First-principles data

At the HSE06 level, monoclinic Br$_5$CaGeK [C2/c, no. 15] shows a theoretical lowest direct bandgap of 4.12 eV and a theoretical SOC-corrected band gap of 4.03 eV.
At the r²SCAN level, Gd2Pd2Cd [P4/mbm] shows a G-modulus of 29.4 GPa, a Young's modulus E of 79.0 GPa, a Poisson coefficient of 0.35, a volumetric mass density of 9.49 g cm⁻³, a bulk modulus under hydrostatic loading of 85.2 GPa and a universal anisotropy factor A$_U$ of 0.40.